According to r2SCAN+rVV10, Be-doped rock-salt MgO (2 Be replacing Mg in 16 formula units) ((111) film in coherent epitaxy on TiN, one quasi-random atomic arrangement of symmetry P1) (remark: not checked against measurements) has an energy of the strained cell relative to the stress-free cell of 7.1 meV per formula unit, a mean of the two in-plane principal stresses (tension taken as positive) of 4.6 GPa and a misfit strain u_m (biaxial, u_m > 0 for tension) of 1.33 %.
At the DFT-PBEsol level, TiO2 anatase (Imma-symmetry film with +3% equibiaxial strain in the (100) plane) (remark: not checked against measurements) shows an energy of the strained cell relative to the stress-free cell of 49.4 meV per formula unit and a mean of the two in-plane principal stresses (tension taken as positive) of 7.3 GPa.
According to r2SCAN+rVV10, anatase TiO2 with 1 Si for Ti in 8 formula units ((101) film at +2% biaxial strain, space group Cm) (remark: not checked against measurements) has an energy of the strained cell relative to the stress-free cell of 25.5 meV per formula unit and a mean of the two in-plane principal stresses (tension taken as positive) of 6.0 GPa.
According to r2SCAN+rVV10, the Sr3Hf2O7 member of the Ruddlesden-Popper homologous series ((001) film at +2% biaxial strain, space group Cmc21) (remark: not checked against measurements) has an energy of the strained cell relative to the stress-free cell of 102.7 meV per formula unit and a mean of the two in-plane principal stresses (tension taken as positive) of 4.7 GPa.
At the DFT (LDA) level, rock-salt MgO with 4 Be for Mg in 16 formula units (one quasi-random cell, (111) film at -2% biaxial strain, space group P1) (remark: not checked against measurements; for one orientation of the dopants) shows an energy of the strained cell relative to the stress-free cell of 13.2 meV per formula unit and a mean of the two in-plane principal stresses (tension taken as positive) of -5.6 GPa.
At the r2SCAN+rVV10 level, the perovskite modification of BaSnO3 ((001)-oriented film under -2% biaxial strain, space group I4/mcm) (remark: not checked against measurements) shows an energy of the strained cell relative to the stress-free cell of 62.9 meV per formula unit and a mean of the two in-plane principal stresses (tension taken as positive) of -7.3 GPa.
According to DFT (LDA), TiO2 in the rutile structure with Al on 2 of the Ti sites and 1 O site left vacant in 16 formula units (lowest arrangement found, (001) film at -1% biaxial strain, space group Fmm2) (remark: not checked against measurements; the rutile cell can't hold a distortion that may lower it) has an energy of the strained cell relative to the stress-free cell of 6.3 meV per formula unit and a mean of the two in-plane principal stresses (tension taken as positive) of -3.5 GPa.
According to DFT-PBEsol, Be-doped rock-salt MgO (1 Be replacing Mg in 16 formula units) ((111)-oriented film under 0% biaxial strain, space group R3m) (remark: not checked against measurements) has an energy of the strained cell relative to the stress-free cell of 0.0 meV per formula unit and a mean of the two in-plane principal stresses (tension taken as positive) of 0.0 GPa.
According to r2SCAN+rVV10, Sr-site-substituted SrTiO3 in the perovskite structure (1 Ba per 4 f.u.) ((001) film at +3% biaxial strain, space group Pmm2) (remark: not checked against measurements; for one orientation of the dopants; its symmetry isn't settled) has an energy of the strained cell relative to the stress-free cell of 66.7 meV per formula unit and a mean of the two in-plane principal stresses (tension taken as positive) of 5.4 GPa.
According to DFT (LDA), perovskite CaTiO3 ((001) film at +3% biaxial strain, space group Pmn21) (remark: not checked against measurements) has an energy of the strained cell relative to the stress-free cell of 97.3 meV per formula unit and a mean of the two in-plane principal stresses (tension taken as positive) of 8.2 GPa.
At the DFT (LDA) level, the Sr4Ti3O10 member of the Ruddlesden-Popper homologous series ((001) film at +3% biaxial strain, space group Aea2) (remark: not checked against measurements; the Ruddlesden-Popper cell can't hold tilts that may lower it) shows an energy of the strained cell relative to the stress-free cell of 290.8 meV per formula unit and a mean of the two in-plane principal stresses (tension taken as positive) of 6.4 GPa.
According to DFT-PBEsol, the perovskite modification of SrTiO3 ((110) film clamped to the lattice of CaRuO3, space group Imm2) (remark: not checked against measurements) has an energy of the strained cell relative to the stress-free cell of 53.2 meV per formula unit, a mean of the two in-plane principal stresses (tension taken as positive) of -7.4 GPa and a misfit strain u_m (biaxial, u_m > 0 for tension) of -2.17 %.
According to DFT-PBEsol, perovskite SrTiO3 with 1 La for Sr and 1 Al for Ti in 4 formula units (lowest arrangement found, (111) film at -2% biaxial strain, space group P1) (remark: not checked against measurements; for one orientation of the dopants) has an energy of the strained cell relative to the stress-free cell of 56.5 meV per formula unit and a mean of the two in-plane principal stresses (tension taken as positive) of -8.1 GPa.
According to r2SCAN+rVV10, Ti-site-substituted SrTiO3 in the perovskite structure (1 Hf per 4 f.u.) (P1 phase, (111) film, biaxial strain of 0%) (remark: not checked against measurements; for one orientation of the dopants) has an energy of the strained cell relative to the stress-free cell of 1.5 meV per formula unit and a mean of the two in-plane principal stresses (tension taken as positive) of 0.1 GPa.
According to DFT-PBEsol, rutile TiO2 with 2 Al for Ti and 1 O vacancy in 8 formula units (lowest arrangement found, (001) film at -2% biaxial strain, space group Cm) (remark: not checked against measurements) has an energy of the strained cell relative to the stress-free cell of 23.4 meV per formula unit and a mean of the two in-plane principal stresses (tension taken as positive) of -6.3 GPa.
According to r2SCAN+rVV10, the Ca3Zr2O7 member of the Ruddlesden-Popper homologous series ((001) film at -2% biaxial strain, space group Cmc21) (remark: not checked against measurements) has an energy of the strained cell relative to the stress-free cell of 149.4 meV per formula unit and a mean of the two in-plane principal stresses (tension taken as positive) of -5.8 GPa.